r²SCAN gives TiIn3O6 (R3) a DOS within ~0.2 eV of EF of 0.288 states/eV per atom, a spin polarization near the Fermi level of 67.90 % and a maximum local spin moment of 0.452 Bohr magnetons.
PET-OMat-S (machine-learned potential) gives ZrPtGe₂ (Pmc2₁, No. 26) a volume of 18.3 Å3/atom.